We ran PBE0@PBE on α-ZrNI (Pmmn) and found that its calculated Eg (direct) is 3.119 eV. In the lab, unstrained Al2O3 (α, R-3c) shows a static permittivity of 10 (ceramic). When aluminum oxide (Al2O3) (R-3) ([0001] axis strained by +2%, remaining dimensions unchanged) is calculated with DFT-PBEsol, the static dielectric constant is 9.5.